| compound | case | theory | remark | result |
|---|---|---|---|---|
| methylated amorphous SiO2 with 2.8 Si-CH3/nm² and 1.4 OH/nm² (model of SiOCH) | reaction O-H* + Ru(EtCp)2 → O-Ru(EtCp)* + EtCpH (Ru(EtCp)2 = bis(ethylcyclopentadienyl)ruthenium) at a full inhibitor layer of methanesulfonic acid (bound by MeSO3H + OH* → CH3SO3* + H2O; 0.7 per nm²), 1.45 nm² cell, gas at 10 Pa | transition-state theory on ωB97M-V//r2SCAN+rVV10 | not checked against measurements; one patch of a glass that a learned potential made; the slab may have a lower form; with estimated vibrations | Arrhenius activation energy Ea with the adsorbed state as initial state, T = 250 °C 2.64 eV; log10 of the rate constant from the adsorbed state in s⁻¹ at 250 °C -12.3; log10 of the reverse rate constant in s⁻¹ at 250 °C 6.4; Ea for desorption of the gaseous product (Arrhenius, 250 °C) 1.14 eV; base-10 logarithm of the product desorption rate constant in s⁻¹ at 250 °C 8.3; decadic logarithm of the reaction probability per incident molecule at 250 °C -24.3 |
| aqueous conversion of [NbO(OH)(H2O)4]²⁺ (distorted octahedral, singlet) to [Nb(OH)3(H2O)3]²⁺ (octahedral, singlet) | balanced by liquid water | PBE0-D3(BJ)/SMD//B3LYP-D4 with no outer waters | not checked against measurements | ΔG° at 25 °C 3.8 kJ mol⁻¹ |
| hydroxylated MgO(111), with 13.1 bridging OH per nm² | band of the symmetric Hf-Cl stretch of Cl bonded to Hf (mixed with the motion of the slab's own bonds; one mode per cell) at the reacting site after the step O-H* + HfCl4 → O-HfCl3* + HCl, 0.9 nm² cell | r2SCAN+rVV10 | such values missed their lab check in r2SCAN+rVV10; the product may have lower forms; less sure, as it couples to atoms that were held | harmonic frequency 320 1/cm; ω_harm (D in place of H) 319 1/cm |
| gaseous BeCl2 | name: beryllium dichloride | ωB97M-V//ωB97X-D3(BJ) | - | Cl 3p contribution to the orbital from which the electron is removed in vertical ionisation 100 %; rms radius of the orbital vacated by ionization without geometry relaxation 2.1 angstrom |